Computed values

Within HSE06, BaAg2SnTeS2Se in P1 is found to have a calculated energy band gap of 1.45 eV.
rhombohedral ZnIn4As4S in R3m was studied in HSE06, where its calculated energy band gap equals 0.58 eV.
Cu2In3Sn in Cmmm was studied in HSE06, where its calculated energy band gap equals 0.00 eV.
monoclinic Bi2YS4Cl in C2/m (at the lattice parameters of Bi2InS4Cl) was studied in HSE06, where its calculated energy band gap equals 2.50 eV.